| formula | system | method | remark | log₁₀(k_TST/s⁻¹) per bond (80 °C, [etchant] = 1 M) |
|---|---|---|---|---|
| Si–O bond cleavage by aqueous HF2⁻ at SiF2-O in the SiF2O(SiH2O)2 ring (a cluster model of strained SiO2) | 3 additional explicit water molecules, 1 M etchant, associative mechanism | ωB97M-V/C-PCM//B3LYP-D4 | this method missed its lab check; the change with temperature is unreliable | 7.2 |